Crystal, Case, Method, Remark, Vibrational frequency in the harmonic approximation [1/cm], Harmonic frequency with H replaced by D [1/cm]
α-cristobalite SiO2(101) surface with 4.9 single silanol groups per nm², "band of the O-C stretch of CH3 bonded to O (one mode per cell) at the reacting site after the step O-HfCl3* + MeOH → O-HfCl2(OMe)* + HCl (earlier: HfCl4 binds at O-H and loses Cl as HCl), A_cell = 1.6 nm²", r2SCAN+rVV10, such values missed their lab check in r2SCAN+rVV10; the product may have lower forms, 1119, 1122